Within DFT (r2SCAN), P substituting for N (next to 3 Ti and 3 Zr) in ZrTiV2N4 (R-3m) (12.5% P) is found to have a cell parameter a of 3.066 Å, a c of 61.04 Å, an average of the 6 shortest interatomic distances from the doping site of 2.574 Å and a ΔV<sub>atom</sub>/V<sub>atom</sub> of 7.036 %.
Mo<sub>4</sub>TaSe<sub>10</sub> (P1) was studied in rVV10, where its cell parameter a equals 5.884 Å, its lattice constant b equals 6.726 Å and its c equals 8.995 Å.